First-principles data

r2SCAN gives a neutral oxygen vacancy (site 3 of 3) in orthorhombic potassium metatantalate [Cmmm] (30-atom supercell) (remark: doubtful: the moment doesn't fit the electron count, so bands are partly filled on this k-mesh) a net spin moment of the cell of 1.502 μB and a largest spin moment on one atom of 0.096 μB.

rVV10 predicts that rhombohedral TiNb2Ru4Al [R-3m] has a density of states within about 0.4 eV of the Fermi level of 0.583 states/eV per atom.

PBEsol gives a neutral palladium vacancy in tetragonal Mg2PdBi [P4/mmm] (32-atom supercell) a density of states within about 0.4 eV of the Fermi level of 0.352 states/eV per atom.

r²SCAN-L predicts that a selenium-on-bromine substitution (site 1 of 2) in tetragonal Rb2WClBr5 [I4mm] (on 1 of 20 sublattice sites) has a density of states within about 0.4 eV of the Fermi level of 0.726 states/eV per atom.